{"formula": "TiNbTe₄", "sg": "P2/m", "xc": "r2SCAN+rVV10", "net magnetization [Bohr magnetons per atom]": 0.00}